Simulation summary

| Compound | System | Functional | Remark | Result |
|---|---|---|---|---|
| Cl on O's site in amorphous In-Ga-Zn oxide (In:Ga:Zn = 1:3:2) | at an O site originally bonded to Ga at 1.82 Å, Zn at 1.99 Å, Zn at 2.00 Å, Zn at 2.02 Å | HSE06 | a learned potential made the glass; not checked against measurements; one site in one model | reaction energy of filling the O vacancy (negative if favourable) (from ½Cl2, charge 0 when empty and +1 when filled, Fermi level at the conduction band minimum) -1.24 eV; reaction energy of filling the O vacancy (negative if favourable) (from ½Cl2, charge +2 when empty and +1 when filled, Fermi level at the conduction band minimum) -1.62 eV |
| Ni-site Hf in amorphous Ni₅₅W₄₅ | mean over sites | r²SCAN | not checked against measurements; a learned potential made the glass; some hops differ from the host atom's; only 2 sites gave a value; sites were chosen for an easy hop of the host's atom | binding energy to a neighbouring Ni vacancy (positive if they attract) 0.24 eV |